DFT results

crystal  case  theory  remark  effective electron–electron correlation energy U [eV]
amorphous InGaZnO₄ with one O atom replaced by N  O site, original bond lengths Zn–O 1.97 Å, Ga–O 2.01 Å, In–O 2.11 and 2.54 Å  HISS  a learned potential made the glass; not checked against measurements, and a related check on crystals missed; a single hole may be bound too weakly; one site in one model  0.54